First-principles data

We ran r2SCAN ΔSCF on r2SCAN+rVV10 geometries on a surface O atom (bonded to 3 Hf, and to Mo of the adsorbate; 1.2 Å below the adsorbate-free surface's top heavy atom) beside intact adsorbed Mo(NtBu)2(NMe2)2 on hydroxylated monoclinic HfO2(-111), with 2.3 terminal OH and 2.3 bridging OH per nm² (coverage 0.57 per nm²) (remark: its lab check passed, but had no case like this) and found that its BE(O 1s) relative to E_vac of the surface prior to adsorption (single-line experimental calibration) is 534.69 eV, its O 1s binding energy shift relative to the substrate peak is -0.51 eV, its initial-state component of the O 1s binding energy shift with respect to the substrate line is -0.34 eV and its final-state contribution to the O 1s core-level shift relative to the substrate peak is -0.17 eV.